Calculated properties

Tl2Ba2Se3 (space group R-3m)
functional: DFT-HSE06
calculated VBM–CBM gap: 2.32 eV

LiLaS₂ (space group Pmmn)
functional: DFT-HSE06
calculated VBM–CBM gap: 2.21 eV

LuAlF₆ (space group Fm3̄m)
functional: DFT-HSE06
calculated VBM–CBM gap: 9.47 eV

BaAc₂Ge₂O₈ (space group R3̄m)
functional: DFT-HSE06
calculated VBM–CBM gap: 5.85 eV

BiClF₈ (space group Cmcm)
functional: DFT-HSE06
calculated VBM–CBM gap: 4.23 eV

TlF₃ (space group Pm3̄m)
functional: DFT-r2SCAN
calculated VBM–CBM gap: 1.43 eV

Hf₂Ti₂Ag₃ (space group I4/mmm), NSP calculation
functional: DFT-r2SCAN
calculated VBM–CBM gap: 0.00 eV

Sr₂As₂O₃Se₂ (space group Fdd2)
functional: DFT-HSE06
calculated VBM–CBM gap: 2.97 eV

K3Pd4F13 (space group I4/mmm)
functional: DFT-r2SCAN
calculated VBM–CBM gap: 0.13 eV

ZrTiN2I2 (space group Pmm2)
functional: DFT-HSE06
calculated VBM–CBM gap: 1.30 eV

Rb₂HgS₂ (space group Ibam)
functional: DFT-HSE06
calculated VBM–CBM gap: 2.51 eV

BaMg₂N₂ (space group P3̄m1), NSP calculation
functional: DFT-r2SCAN
calculated VBM–CBM gap: 1.34 eV

Na₂HgSn (space group P6₃/mmc)
functional: DFT-HSE06
calculated VBM–CBM gap: 0.00 eV

V₆GaSi (space group Pm3̄)
functional: DFT-PBE
calculated VBM–CBM gap: 0.00 eV

RbGdF₄ (space group P4/mmm)
functional: DFT-HSE06
calculated VBM–CBM gap: 8.18 eV

LuIn₄ (space group C2/m), NSP calculation
functional: DFT-r2SCAN
calculated VBM–CBM gap: 0.00 eV

CaPdO₂ (space group C2/m)
functional: DFT-HSE06
calculated VBM–CBM gap: 2.68 eV

SrGeF4 (space group Cmcm)
functional: DFT-r2SCAN
calculated VBM–CBM gap: 4.38 eV

KBr₃ (space group P4/mmm)
functional: DFT-r2SCAN
calculated VBM–CBM gap: 1.41 eV

Sn₂SeS (space group P2₁/m)
functional: DFT-HSE06
calculated VBM–CBM gap: 0.85 eV

La₂MgP₂ (space group I4/mmm)
functional: DFT-r2SCAN
calculated VBM–CBM gap: 0.00 eV

Ni₅SnSi₄ (space group Cmc2₁)
functional: DFT-PBEsol
calculated VBM–CBM gap: 0.00 eV

NaLaAs₂ (space group P2₁/m)
functional: DFT-HSE06
calculated VBM–CBM gap: 0.00 eV

RbCdSb (space group P63/mmc)
functional: HSEsol
calculated VBM–CBM gap: 0.66 eV